Calculated properties

Formula, Space group, Functional, net magnetization [μB per atom]
Sc₃VN₄, #65, DFT-r2SCAN, 0.0
Hg₂ZnO₃, #36, DFT-r2SCAN, 0.0